Computed values

* GaAl<sub>3</sub>P<sub>2</sub>As<sub>2</sub> in No. 25, pressurized to 6 GPa: r²SCAN50 calculated band gap 4.05 eV